DFT results

orthorhombic Pb3O4 (No. 55), -0.5% equibiaxial strain in (001) by r2SCAN+rVV10 -> hole eff. mass (directional harmonic avg.) 0.432 m0, strain energy per atom 0.276 meV per atom, mean biaxial stress (tension positive) -0.551 GPa
MgZnO2 (P3m1), +3% uniaxial strain along [11-20] by DFT (PBEsol) (remark: doubtful) -> hole eff. mass (directional harmonic avg.) 0.737 m0
monoclinic GeSi5 (No. 13), +3% biaxial strain in (001), no Poisson relaxation by r2SCAN meta-GGA -> hole eff. mass (directional harmonic avg.) 0.187 m0, strain energy per atom 23.74 meV per atom, mean biaxial stress (tension positive) 5.790 GPa
orthorhombic GeSe2 (No. 43), sheared by +5.4% between the [100] and [010] axes by DFT (PBEsol) -> hole eff. mass (directional harmonic avg.) 2.102 m0, strain energy per atom 3.157 meV per atom, tangential stress 0.643 GPa